Calculated properties

NaH$_{2}$I (space group P2$_{1}$/m) by PBEsol+D3(BJ) -> average electron effective mass 0.58 mₑ
BaLa$_{2}$Cu (space group P4mm) by HSE -> Θ$_{D}$ (elastic) 145.8 K
chalcopyrite BeSiN$_{2}$ by r²SCAN (remark: without LO-TO splitting) -> maximum zone-center phonon frequency (no LO-TO splitting) 902 1/cm
Na$_{3}$LaAc$_{2}$Te$_{6}$ (space group C2/m) by r²SCAN -> hole conductivity effective mass (directional harmonic mean) 0.956 mₑ, maximum phonon frequency at Γ (simulation cell) 145.8 1/cm, ΔH$_{mix}$ relative to NaAcTe$_{2}$ (R$\bar{3}$m) and NaLaTe$_{2}$ (R$\bar{3}$m) 1.764 meV per atom